First-principles data

According to DFT (r2SCAN), Hf5N4Pb2 (R-3m) has a density of 12.78 g/cm³, an energy above competing phases of 75 meV/atom, a cohesive energy of 6.50 eV/atom and a states at Fermi level of 0.45 per eV per atom. According to DFT (r2SCAN), KMo4C14S8 (P3) has a density of 3.21 g/cm³, an energy above competing phases of 22 meV/atom, a cohesive energy of 6.16 eV/atom and a states at Fermi level of 0.12 per eV per atom. According to r²SCAN+U, O9ScV3 (C2/m) has a density of 3.69 g/cm³ and an energy above competing phases of 29 meV/atom. At the DFT (r2SCAN) level, Hf2S4Tl (P2/c) shows a density of 6.36 g/cm³, an energy above competing phases of 1 meV/atom, a cohesive energy of 5.36 eV/atom and a states at Fermi level of 0.32 per eV per atom. According to r²SCAN+rVV10, AlSbTeZn (Pca21) has a density of 4.95 g/cm³, an energy above competing phases of 16 meV/atom and a cohesive energy of 3.05 eV/atom. Measurements on Cs2ZrO3 (orthorhombic, Cmcm) find a density of 5.2 g/cm³ (theoretical (X-ray) density). According to r²SCAN+rVV10, caesium zirconate (Cmme) has a density of 4.40 g/cm³ and a cohesive energy of 5.30 eV/atom. According to r²SCANh, As9GdSSb2Sn5Zn6 (P1) has a density of 5.48 g/cm³ and an energy above competing phases of 101 meV/atom. According to hybrid DFT (HSE06), Al3GaO6 (I41/amd) has a density of 4.25 g/cm³ and an energy above competing phases of 46 meV/atom. According to DFT (r2SCAN), MgNi2H3 (I4/mmm) has a density of 5.18 g/cm³, an energy above competing phases of 11 meV/atom, a cohesive energy of 3.19 eV/atom and a states at Fermi level of 0.18 per eV per atom. At the r²SCAN+rVV10 level, BeHgTe3Zn (C2221) shows a density of 6.53 g/cm³ and a cohesive energy of 2.68 eV/atom. At the DFT (r2SCAN) level, alpha-calcium pentafluoroaluminate (C2/c) shows a density of 2.95 g/cm³, an energy above competing phases of 5 meV/atom and a cohesive energy of 5.46 eV/atom. According to DFT (r2SCAN), CeN2Pm (Fd-3m) has a density of 7.94 g/cm³, an energy above competing phases of -3 meV/atom and a states at Fermi level of 0.59 per eV per atom. According to r²SCAN+rVV10, SiTe2Ti2 (R-3m) has a density of 5.61 g/cm³, an energy above competing phases of 137 meV/atom, a cohesive energy of 4.62 eV/atom and a states at Fermi level of 0.36 per eV per atom. At the r²SCAN+rVV10 level, Ir5La2Ru (P-3m1) shows a density of 15.25 g/cm³, an energy above competing phases of 114 meV/atom, a cohesive energy of 7.12 eV/atom and a states at Fermi level of 0.82 per eV per atom. According to DFT (r2SCAN), Al3Ga4Ni9Zn2 (P31m) has a density of 7.99 g/cm³, an energy above competing phases of 17 meV/atom, a cohesive energy of 4.16 eV/atom and a states at Fermi level of 0.44 per eV per atom. In experiments on Pd3Te2 (Rh3Te2 type, Cmcm), the density is 9.87 g/cm³ (X-ray density, X-ray diffraction). At the DFT (r2SCAN) level, Pd3Te2 (R32) shows a density of 8.86 g/cm³, an energy above competing phases of -65 meV/atom, a cohesive energy of 3.77 eV/atom and a states at Fermi level of 0.33 per eV per atom.